Simulation summary

- AlIn2GaP3Sb [Pm], +0.8% biaxial strain in the (001) plane: WC calculated minimum direct band gap 0.419 eV
- ordered Cd0.5Zn0.5S [P3m1], under biaxial strain of +2% in the (0001) plane: DFT-PBEsol calculated minimum direct band gap 1.318 eV
- KLaTe4 [P4/nbm]: DFT-PBEsol calculated minimum direct band gap 1.051 eV
- InPS3 [Immm]: DFT-HSE06 calculated minimum direct band gap 2.830 eV, median energy of optical transitions 6.170 eV
- BaSrAgBi [F-43m], +1% biaxial strain in the (111) plane: DFT-HSE06 calculated minimum direct band gap 0.579 eV, E_strained − E_unstrained 1.054 meV per atom, average of the two in-plane principal stresses (tension taken as positive) 0.540 GPa
- ordered Ga0.8Al0.2Sb0.4As0.6 [Imm2]: r2SCAN+rVV10 calculated minimum direct band gap 0.606 eV
- ordered CdS0.4Se0.6 [I4/mmm]: M11-L calculated minimum direct band gap 1.724 eV
- F6GaK2Li [Fm-3m], pressure: 10 GPa: DFT-HSE06 calculated minimum direct band gap 9.662 eV
- ordered In0.2Al0.8P0.8Sb0.2 [R3m], under biaxial strain of +3% in the (0001) plane: DFT-HSE06 calculated minimum direct band gap 1.305 eV, reciprocal of the direction-averaged inverse hole effective mass 0.289 m0, E_strained − E_unstrained 20.45 meV per atom, average of the two in-plane principal stresses (tension taken as positive) 4.543 GPa
- ordered Mg0.375Cd0.25Zn0.375O [Cm]: DFT-r2SCAN calculated minimum direct band gap 1.049 eV
- Ge5Sn2Te7 [R-3m], under uniaxial strain of +1% in the [0001] direction: DFT (LDA) (remark: doubtful: the gap is so narrow that the bands may be crossed or inverted) calculated minimum direct band gap 0.177 eV
- ordered NaZnAs0.5P0.5 [P-4m2]: TPSS calculated minimum direct band gap 0.279 eV
- MgCdHg2Se4 [P3m1], -3% biaxial strain in the (0001) plane, other dimensions held: MS2 (remark: doubtful: the gap is so narrow that the bands may be crossed or inverted) calculated minimum direct band gap 0.035 eV
- O8PbSrW2 [I-4]: GAM calculated minimum direct band gap 4.074 eV
- C11H17NO3 [P1], +1.5% uniaxial strain along [001]: rVV10 calculated minimum direct band gap 4.262 eV
- Cs4Rb2SbP [P-6m2], on the lattice of Cs4K2SbP: DFT-r2SCAN calculated minimum direct band gap 0.610 eV